Computed values

Q: What does HSE06 hybrid DFT give for TlInSeBr6 (#82) (remark: doubtful: the cell and its end members may not have kept one structure)?
A: The energy of mixing ΔE_mix (reference states: Tl2SeBr6 and In2SeBr6, both in space group I4/m) is 0.060 meV per atom.